Calculated properties

Crystal & Symmetry & System & Functional & Result \\
\hline
Ge4Si11C & Pm & neutral Si vacancy (site 8 of 11), 32-atom cell & optB86b-vdW & density of states within about 0.4 eV of the Fermi energy 0.153 states/eV per atom \\
Ir1 Rh5 V2 & Amm2 & - & DFT (r2SCAN) & density 12.46 g/cm³; average nearest-neighbor distance 2.644 Å; cell parameter a 4.289 Å; unit-cell parameter b 5.376 Å; c-axis lattice parameter 9.348 Å; average bond length from V to its 12 closest atoms 2.669 Å \\
TiCoNi6 & P4/mmm & Cu substituting for Ni (site 2 of 2), 1 in 24 & DFT (PBEsol) & density of states within about 0.4 eV of the Fermi energy 1.093 states/eV per atom; spin polarisation near the Fermi level -55.30 %; net spin magnetic moment per cell 13.76 μB; largest local magnetic moment (spin contribution) 1.869 μB \\
Cs1 I4 In2 Tl1 & P2/m & potassium at the cesium position, 1 of 4 replaced & hybrid DFT (HSE06) & substitution energy E$_{sub}$ 0.03 eV \\